Simulation summary

We ran r2SCAN+rVV10 on TlHgI [P4/nmm] and found that its splitting of the top two valence bands is 1.07 eV.